Ag3Zn2F7 [I4/mmm], 16 GPa by HSE06 => theoretical bandgap energy 3.21 eV
In4P2BiSb [Pmm2] by HSE06 => theoretical bandgap energy 0.00 eV
HfTi2Cr2N5 [R3m], +1.6% biaxial strain in the (0001) plane by HSE06 => theoretical bandgap energy 0.00 eV
YAu4Mg2 [I4/mmm] by PET-OMAD-S (machine-learned potential) => average volume per atom 18.8 Å³ per atom
tetragonal KNbO3, +2% biaxial strain in (110), no Poisson relaxation by GLLB-SC (remark: doubtful) => hole effective mass m_h* harmonically averaged over directions 1.776 m_0
Ta2CrS6 [P-31m] by rev-vdW-DF2 => a-axis length 5.788 angstrom, lattice parameter c 5.839 angstrom, density 5.944 g cm⁻³, average distance from each atom to its closest neighbor 2.407 angstrom
Hf4Zn2In5 [P2/m] by r2SCAN => average volume per atom 20.4 Å³ per atom
Sr2LiAgIn4Sn2 [Amm2] by HSE06 => enthalpy of formation -0.42 eV per atom
MoTlCl6 [Fm-3m] by PBEsol => electronic DOS in a window of about ±0.2 eV centered on the Fermi energy 0.949 states/eV per atom, DOS spin polarization near E_F 99.80 %, largest on-site spin moment 0.779 μB
ScCoC2 [P4/nmm] by r2SCAN => enthalpy of formation -0.42 eV per atom
Ba2AlO4 [I4/mmm] by r2SCAN+SOC => average volume per atom 14.6 Å³ per atom
Sr2Ni2Al [Immm] by LDA => theoretical bandgap energy 0.00 eV